| compound | symmetry | case | theory | remark | result |
|---|---|---|---|---|---|
| tetragonal TlF | #129 | - | HSE06 | or more | smallest HSE06-calculated vertical energy distance from the hole band to the next band near the VB edge 3.00 eV |
| In2Te3 | #8 | carriers: both | HSE06 | - | smallest HSE06-calculated vertical energy distance from the hole band to the next band near the VB edge 0.03 eV |
| PbSr3O4 | #221 | - | HSE06 | or more | smallest HSE06-calculated vertical energy distance from the hole band to the next band near the VB edge 3.00 eV |
| ordered Hg0.2Zn0.8Te | #4 | carriers: both | HSE06 | - | smallest HSE06-calculated vertical energy distance from the hole band to the next band near the VB edge 0.06 eV; heavier-carrier mean m* from HSE06 0.44 m0 |
| PdPtSe2 | Pmmm | carriers: both | HSE06 | - | smallest HSE06-calculated vertical energy distance from the hole band to the next band near the VB edge 0.73 eV; electron–hole directional contrast (HSE06) 2.2; heavier-carrier mean m* from HSE06 0.68 m0 |
| Na2Li2Ca8BiSb3O4 | Pmmm | carriers: both | HSE06 | - | smallest HSE06-calculated vertical energy distance from the hole band to the next band near the VB edge 0.24 eV; heavier-carrier mean m* from HSE06 0.20 m0 |